Computed values

| Crystal | Symmetry | Theory | Shear modulus μ [GPa] | Young's modulus E [GPa] |
|---|---|---|---|---|
| As1 Ru6 Ta6 Te23 | Cm | r2SCAN meta-GGA | 16 | 41 |
| Mn6 O30 Si11 V1 | P1 | r2SCAN+U | 80 | 202 |
| ordered Mg0.5Zn0.5O | P4/nmm | r2SCAN meta-GGA | 101 | 255 |
| B2 Ge1 O4 | R-3 | r2SCAN meta-GGA | 37 | 89 |
| O8 Pb1 Sr1 W2 | I-4 | r2SCAN meta-GGA | 31 | 81 |
| Al6 Ni7 Si2 | R-3m | r2SCAN meta-GGA | 68 | 180 |
| Pt4 V3 | Amm2 | r2SCAN meta-GGA | 103 | 267 |
| As2 Cs1 Ge4 Ru6 Y2 | I4/mmm | r2SCAN meta-GGA | 46 | 115 |
| Al2 B3 O12 Y3 | Ia-3d | r2SCAN meta-GGA | 146 | 361 |
| Co1 Sb4 Sc4 | P-43m | r2SCAN meta-GGA | 38 | 97 |
| Mn1 Pb1 Pd6 | R-3m | r2SCAN meta-GGA | 43 | 119 |
| Ba1 La1 Pd2 | Amm2 | r2SCAN meta-GGA | 14 | 38 |